Q: What does DFT (PBE) give for P substituting for C (next to 3 Nb and 3 Ti) in NbTi3C4 [R-3m] (25% P)?
A: The a is 3.172 Å, the lattice parameter c is 32.31 Å, the doped-site bond distance d_avg, averaged over the 6 nearest neighbours is 2.572 Å and the volumetric strain based on volume per atom is 12.10 %.

Q: What does DFT (PBEsol) give for LiPtBa2As2 [Amm2]?
A: The a is 9.173 Å, the lattice parameter b is 4.385 Å, the lattice parameter c is 7.584 Å, the crystal density is 6.821 g/cm³, the mean nearest-neighbor separation is 2.820 Å and the mean bond length at the Li site for 3-fold coordination is 2.530 Å.

Q: What does DFT (PBEsol) give for Sr substituting for Na (9-fold site) in Na6S5O [P3] (1 in 18)?
A: The a is 7.494 Å, the lattice parameter c is 5.298 Å, the average distance from the dopant site to its nearest neighbor is 2.393 Å and the volumetric strain based on volume per atom is 0.199 %.

Task: estimate the r2SCAN meta-GGA result for hcp In.
Answer: a 3.337 Å and lattice parameter c 5.481 Å

Task: estimate the DFT (PBEsol) result for In2GaP3 [P3m1].
Answer: a 4.049 Å and lattice parameter c 19.89 Å

Task: estimate the DFT (PBE) result for GeSi2C3 [P3m1].
Answer: a 3.154 Å and lattice parameter c 15.48 Å

Q: What does r2SCAN meta-GGA give for a Zr_Ti center in HfTi2CN2 [P-3m1] (sublattice concentration 1/8)?
A: The a is 3.136 Å, the lattice parameter c is 7.586 Å, the doped-site bond distance d_avg, averaged over the 6 nearest neighbours is 2.260 Å and the volumetric strain based on volume per atom is 2.332 %.

Q: What does DFT (PBE) give for GaInPAs [P3m1]?
A: The a is 4.118 Å, the lattice parameter c is 6.837 Å, the crystal density is 4.803 g/cm³, the mean nearest-neighbor separation is 2.509 Å and the mean bond length at the Ga site for 4-fold coordination is 2.485 Å.

Task: estimate the DFT (PBEsol) result for GaAl3B2N6 [Cm].
Answer: a 10.88 Å, lattice parameter b 2.928 Å and lattice parameter c 6.978 Å

Task: estimate the DFT (PBEsol) result for VTaH [Cm].
Answer: a 4.602 Å, lattice parameter b 3.222 Å, lattice parameter c 4.482 Å, crystal density 11.64 g/cm³, mean nearest-neighbor separation 1.829 Å and lattice angle β of the conventional cell 90.19 deg

Q: What does DFT (PBEsol) give for a Se_I center in Th2SbO2I [P4mm] (sublattice concentration 1/4)?
A: The a is 4.096 Å, the lattice parameter c is 7.498 Å, the doped-site bond distance d_avg, averaged over the 13 nearest neighbours is 3.356 Å and the volumetric strain based on volume per atom is -2.035 %.

Task: estimate the r2SCAN meta-GGA result for a Sb_Ge center (site 4 of 4) in Pt2GeSi [Pm] (sublattice concentration 1/8).
Answer: a 8.347 Å, lattice parameter b 3.674 Å, lattice parameter c 8.387 Å, doped-site bond distance d_avg, averaged over the 8 nearest neighbours 2.781 Å and volumetric strain based on volume per atom 1.872 %

Task: estimate the DFT (PBEsol) result for a freestanding sheet of MoTe2.
Answer: a 3.483 Å, mean nearest-neighbor separation 2.700 Å, vertical distance between the top and bottom atoms 3.605 Å and mean bond length at the Te site for 3-fold coordination 2.700 Å

Q: What does DFT (PBEsol) give for a Nb_Ta center in Mo3TaN4 [P-6m2] (sublattice concentration 1/4)?
A: The a is 2.859 Å, the lattice parameter c is 11.34 Å, the doped-site bond distance d_avg, averaged over the 6 nearest neighbours is 2.181 Å and the volumetric strain based on volume per atom is -0.004 %.

In experiments on La3Si2 (P4/mbm), a = 7.87, c = 4.5 Å.
Task: estimate the r2SCAN meta-GGA result for La3Si2 [P4/mbm].
Answer: a 7.937 Å and lattice parameter c 4.482 Å

Q: What does DFT (PBEsol) give for a Sn_Sb center (next to 3 Al and 1 In) in AlIn4P3Sb2 [Cm] (sublattice concentration 1/6)?
A: The a is 7.390 Å, the lattice parameter b is 4.273 Å, the lattice parameter c is 17.81 Å, the doped-site bond distance d_avg, averaged over the 4 nearest neighbours is 2.663 Å and the volumetric strain based on volume per atom is 0.047 %.